Computed values

Compound, System, Theory, Remark, Electron affinity [eV]
WMoS3Se, "two-dimensional (2D) nanosheet, uniaxially strained in-plane by -1.6%, normal to a shortest lattice vector", r2SCAN, doubtful, 4.2
molybdenum telluride (MoTe2), "two-dimensional (2D) nanosheet, uniaxially strained in-plane by +1.6%, normal to a shortest lattice vector, remaining dimensions unchanged", HSE06@PBE, -, 3.3